1. LuIrSi [Pnma, orthorhombic]: DFT (PBE) calculated band gap 0.0 eV
2. HgTh2N2Te2 [P-4m2, tetragonal]: HSE06 hybrid DFT calculated band gap 1.4 eV
3. Na2AlRhO4 [C2/m, monoclinic]: r2SCAN+rVV10 calculated band gap 2.1 eV
4. NbO2Cl [Ama2, orthorhombic]: HSE06 hybrid DFT calculated band gap 3.6 eV
5. tetragonal PbTiO3: DD-r2SCANH with spin-orbit coupling calculated band gap 3.6 eV
6. CaGeP2S6 [P2_1, monoclinic]: HSE06 hybrid DFT calculated band gap 3.1 eV
7. Al(SeH)Se [Pma2, orthorhombic]: HSE06 hybrid DFT calculated band gap 4.0 eV
8. Ba3GaS4Cl [I4/mcm, tetragonal]: HSE06 hybrid DFT calculated band gap 3.9 eV
9. rocksalt CdS: HSE06+D3 calculated band gap 1.2 eV [observed: CdS (phase not stated): band gap = 2.4 eV (direct, bulk)]
10. AlGe2HTe [P3m1, trigonal]: HSE06 hybrid DFT calculated band gap 1.8 eV
11. Y3SbTe3 [Pm-3m, cubic]: r2SCAN+rVV10 calculated band gap 0.0 eV
12. LaGaWO6 [P312, trigonal]: HSE06 hybrid DFT calculated band gap 4.2 eV
13. LuOCl [R-3m, rhombohedral]: HSE06 hybrid DFT calculated band gap 6.1 eV
14. Mg2AuGa3 [Cmcm, orthorhombic]: r2SCAN meta-GGA calculated band gap 0.0 eV
15. AuCl [I4_1/amd, tetragonal]: HSE06 hybrid DFT calculated band gap 2.1 eV
16. K2Pb2Ge2O7 [P-3, trigonal]: HSE06 hybrid DFT calculated band gap 4.2 eV